First-principles data

compound; case; functional; remark; thermodynamic transition level ε(0/-1) relative to the valence band maximum of amorphous In2O3 [eV]
near-interfacial H_i defect in an a-HfO2/a-In2O3 stack; depth of 6.8 Å in amorphous In2O3 from interface 2, 1 O neighbor(s) in charge state +1, 2 In neighbor(s) in charge state -1; r2SCAN; "one site in one model; a metastable level in HSE06; not converged with the cell's size; its depth differs with its charge; the same calculation in HSE06 missed its lab check"; 1.04